r2SCAN+rVV10 run on one Ti adatom at the triangular-microfaceted B step of the Mg(0001) surface (remark: this method missed its lab check on metal adatoms; the adatom is metastable, as it's lower once it enters or rearranges the surface) finished: adsorption energy at the step's foot, from the free atom (negative if bound) = -2.866 eV
RPBE run on Bi monomer at a close-packed step on Ta(110) (remark: the same calculation in r2SCAN+rVV10 missed its lab check on metal adatoms) finished: adsorption energy at the step's foot, from the free atom (negative if bound) = -4.174 eV
RPBE run on isolated Ru adatom at the A step of stepped Ru(0001), the step having a square microfacet and Ni in every third edge site (remark: the same calculation in r2SCAN+rVV10 missed its lab check on metal adatoms; functionals disagree on its spin; the added element's arrangement is assumed) finished: adsorption energy at the step's foot, from the free atom (negative if bound) = -5.675 eV
PBEsol run on Al monomer at a close-packed step on Ir(100) (remark: the same calculation in r2SCAN+rVV10 missed its lab check on metal adatoms) finished: adsorption energy at the step's foot, from the free atom (negative if bound) = -6.193 eV
r2SCAN+rVV10 run on single Al adatom at an A-type step on Al(111) with Sb in every other edge site (remark: this method missed its lab check on metal adatoms; the adatom is metastable, as it's lower once it enters or rearranges the surface; the added element's arrangement is assumed) finished: adsorption energy at the step's foot, from the free atom (negative if bound) = -3.344 eV
RPBE run on single silver adatom at an A-type step, with its square microfacet, on Zn(0001) (remark: the same calculation in r2SCAN+rVV10 missed its lab check on metal adatoms) finished: adsorption energy at the step's foot, from the free atom (negative if bound) = -1.911 eV
PBEsol run on Nb monomer at a close-packed step on Au(100) (remark: the same calculation in r2SCAN+rVV10 missed its lab check on metal adatoms; the adatom is metastable, as it's lower once it enters or rearranges the surface) finished: adsorption energy at the step's foot, from the free atom (negative if bound) = -5.594 eV
r2SCAN+rVV10 run on Cu monomer at a close-packed step on Pd(100) (remark: this method missed its lab check on metal adatoms; the slab's magnetism may be an artefact) finished: adsorption energy at the step's foot, from the free atom (negative if bound) = -4.101 eV
RPBE run on Ti monomer at a close-packed step on V(110) (remark: the same calculation in r2SCAN+rVV10 missed its lab check on metal adatoms; the program warned about an electronic state) finished: adsorption energy at the step's foot, from the free atom (negative if bound) = -5.060 eV
r2SCAN+rVV10 run on a single Au adatom at a B step (with a triangular microfacet) of Os(0001) (remark: this method missed its lab check on metal adatoms) finished: adsorption energy at the step's foot, from the free atom (negative if bound) = -4.224 eV
PBEsol run on In monomer at a close-packed step on Pt(100) (remark: the same calculation in r2SCAN+rVV10 missed its lab check on metal adatoms) finished: adsorption energy at the step's foot, from the free atom (negative if bound) = -4.830 eV
r2SCAN+rVV10 run on single iron adatom at an A-type step, with its square microfacet, on Hf(0001) (remark: this method missed its lab check on metal adatoms; the program warned about an electronic state; functionals disagree on its spin; the slab's magnetism may be an artefact) finished: adsorption energy at the step's foot, from the free atom (negative if bound) = -4.682 eV
PBEsol run on single platinum adatom at an A-type step, with its square microfacet, on Rh(111) (remark: the same calculation in r2SCAN+rVV10 missed its lab check on metal adatoms) finished: adsorption energy at the step's foot, from the free atom (negative if bound) = -6.435 eV
PBEsol run on Mg monomer at a close-packed step on Nb(110) (remark: the same calculation in r2SCAN+rVV10 missed its lab check on metal adatoms) finished: adsorption energy at the step's foot, from the free atom (negative if bound) = -2.472 eV
PBEsol run on Zn monomer at a close-packed step on Ag(100) (remark: the same calculation in r2SCAN+rVV10 missed its lab check on metal adatoms) finished: adsorption energy at the step's foot, from the free atom (negative if bound) = -1.655 eV